Al4PAs3 (space group P3m1), Se on the As site (Se_As) (site 2 of 3), 1 out of 12 by r2SCAN+D4 -> substitution energy 0.79 eV
barium zirconium ruthenium oxide (Ba3ZrRu2O9) (space group P6_3/mmc), Sn on the Ru site (Sn_Ru), 1 out of 4 by BEEF-vdW (remark: doubtful: it includes the strain energy of another functional's geometry) -> substitution energy -1.25 eV